r2SCAN+rVV10 predicts that one Kr atom in amorphous HfAl2O5 (at one cell's bottleneck, in a ring of 4 Al, 2 Hf and 6 O atoms, centred 1.14 Å from the nearest atom of the undisturbed glass, closest contact Kr to O 2.47 Å, at the transition state) (remark: a learned potential made the glass; bonds of the glass change; one of the path's saddles is unconfirmed, so the barrier may be too low; a lower path may be missing) has a q$_{Bader}$(Kr) of 0.01 e, a greatest distance moved by any atom of the glass of 2.14 Å, a glass deformation energy E$_{def}$ of 4.42 eV and a residual deformation energy of the host after guest removal of 0.72 eV.